First-principles data

At the HSE level, tetragonal ordered In0.25Ga0.25Al0.5N (No. 111) shows a computed VBM–CBM gap of 3.15 eV. According to PET-OMAD-S (machine-learned potential), orthorhombic Pb2SnTiO6 (No. 38) (-1% biaxial strain in the (001) plane) has a V/N of 13.1 Å³/atom. According to GGA-PBE, trigonal LiCaLaHf3O9 (No. 156) has a V/N of 14.0 Å³/atom. According to SevenNet-l3i5+D3(BJ) (machine-learned potential), rhombohedral LiSbO2 (No. 166) has a C44 of 34.79 GPa. At the HSE06@PBE level, monoclinic ordered Sn0.5Si0.5O2 (No. 4) shows a computed direct band gap of 4.288 eV. According to PW91, rhombohedral ScZnAlO4 (No. 160) has a CBM effective mass of 0.40 m0. At the Stillinger-Weber (force field) level, orthorhombic ordered CdS0.5Se0.5 (No. 26) (Pmc21 order with 67% unlike pairs) shows a V/N of 26.2 Å³/atom. According to GGA-PBEsol, monoclinic ordered Sc0.25In0.5Ga0.25N (No. 8) (at 7.5 GPa) has a computed VBM–CBM gap of 1.14 eV.